Simulation summary

[DFT (r2SCAN)] PdBe₃ (space group P6₃/mmc, hexagonal): ΔHf = -0.31 eV per atom
[DFT (r2SCAN)] LiBiO₂ (space group Ibam, orthorhombic): D_calc = 7.01 g/cc, ΔE vs. competing phases = 12 meV atom⁻¹, E_coh per atom = 3.98 eV per atom